Computed values

formula & symmetry & system & functional & remark & result \\
\hline
six-coordinate site of α-AlF3(01-12) & - & reaction Al(acnac)* + F* + Hacnac(g) → Al(acnac)2* + HF(g) (acnac = 4-iminopent-2-en-2-olate) at a top Al atom (originally bonded to 6 F), surface unit cell of 1.92 nm² & r2SCAN+rVV10 & not checked against measurements; a state may be metastable & ΔE_uptake of the ligand 0.03 eV \\
Si monovacancy near the interface between SiO2 and Si(111) & - & 4-fold Si-coordinated site in Si, 4.9 Å away from interface 1, EF = EV(Si), μ from elemental Si & HSE06 hybrid DFT & one site in one model; not checked against measurements & E_f (q = +2) 4.10 eV \\
Pt(111) (clean surface) & - & ordered monolayer of the carboxylic acid C8H8O2 (R-COOH → RCOO* + ½ H2, R = benzyl), 3.75 molecules/nm², 1 per cell & optB88-vdW on rev-vdW-DF2 geometries & this kind of calculation missed its lab check; such changes were mostly too negative; noisy by about 0.05 eV & ΔΦ -1.63 eV \\
Ru & P63/mmc, hexagonal & interstitial N paired with Cu substituting for Ru, 96-site supercell, pair separation 4.46 Å, 1 common host neighbor, N coordinated by 6 Ru & r2SCAN meta-GGA & - & minimum N-Ru distance 1.96 Å \\